With r2SCAN+rVV10, we obtain for Bi2SiSe5 [C2/m] a magnetic moment of 0.00 μB/atom.